Simulation summary

Within r²SCAN, rhombohedral Rb₃KV₄F₂₄ (space group R-3, No. 148) is found to have a D_calc of 3.34 g/cm³, an energy above the convex hull of competing phases of 1 meV per atom and a crystal binding energy relative to isolated atoms of 4.42 eV atom⁻¹.
Within r2SCAN+rVV10, Li3ScO3 (space group P1) is found to have a D_calc of 2.91 g/cm³ and a crystal binding energy relative to isolated atoms of 5.23 eV atom⁻¹.
hexagonal Na₃SeS₂ (space group P-62m, No. 189) was studied in r2SCAN+rVV10, where its D_calc equals 2.55 g/cm³, its energy above the convex hull of competing phases equals 19 meV per atom and its crystal binding energy relative to isolated atoms equals 3.03 eV atom⁻¹.
rhombohedral Fe₃NiSi₄ (space group R3, No. 146) was studied in GGA-PBEsol, where its D_calc equals 6.52 g/cm³, its energy above the convex hull of competing phases equals 12 meV per atom and its total DOS at the Fermi energy equals 0.30 per eV per atom.